First-principles data

Calculations on Y2ZnSb (Amm2) with r²SCAN yield a formation energy per atom of -0.86 eV atom⁻¹. Calculations on YAlF6 (Fm-3m) with SevenNet-0 (machine-learned potential) yield a formation energy per atom of -3.81 eV atom⁻¹. Calculations on PbReF6 (R-3) with r²SCAN (remark: doubtful: it relaxed to a cell whose proportions differ from the given one's by over 8%) yield a formation energy per atom of -2.42 eV atom⁻¹. With PET-OMAD-S (machine-learned potential), we obtain for Ge8SiC (Imm2) a formation energy per atom of 0.24 eV atom⁻¹. With r²SCAN, we obtain for MgYIr2In2 (P-3m1) a formation energy per atom of -0.49 eV atom⁻¹. With r²SCAN, we obtain for Al4AsSb3 (Amm2) a formation energy per atom of -0.32 eV atom⁻¹. Calculations on CsZnAs (P4/nmm) with GGA-PBEsol yield a formation energy per atom of -0.42 eV atom⁻¹. Calculations on AgAl3As2Te2 (P-4m2) with LDA yield a formation energy per atom of -0.34 eV atom⁻¹.